With DFT-PBE, we obtain for SiGe in P1 (at 10 GPa) a wavenumber of the lowest-lying optical phonon at the Brillouin zone centre (negative if imaginary) of 69.46 1/cm.